DFT results

## monoclinic zirconia, (H_i–Al_Zr) defect complex, charge -1, spin 1/2, about C1 symmetry, nucleus: Zr with 7 O at 2.05 to 2.30 Å, 5.79 Å from the atom with the most spin
HSE06 results
remark: hardly checked against measurements for such a metal; this charge is never the stable one; much of the isotropic part may be the PAW potential's error; the isotropic part is numerically unsure by about 3 MHz; the orbital term is left out, and may be large; the isotropic part lacks core polarization
⁹¹Zr Fermi contact term A_iso: -6.06 MHz

## ferroelectric orthorhombic hafnium oxide, (Zr_Hf–Sc_Hf) defect complex, charge 0, spin 1/2, about C1 symmetry, nucleus: Zr with 7 O at 2.02 to 2.29 Å, part of the defect, 3.73 Å from the atom with the most spin
HSE06 results
remark: the isotropic part is numerically unsure by about 3 MHz; the electron may be partly the host's own; the isotropic part lacks core polarization
⁹¹Zr Fermi contact term A_iso: 0.69 MHz

## ordered Hf0.5Zr0.5O2 in Pc, monoclinic, (Ga_Hf–Al_Hf) defect complex, polar orthorhombic phase, Hf and Zr in alternate (001) planes, charge -1, spin 1/2, about C1 symmetry, nucleus: Zr with 7 O at 2.02 to 2.31 Å, 2.22 Å from the atom with the most spin
HSE06 results
remark: this charge is never the stable one; the isotropic part is numerically unsure by about 3 MHz; the isotropic part lacks core polarization
⁹¹Zr Fermi contact term A_iso: 6.47 MHz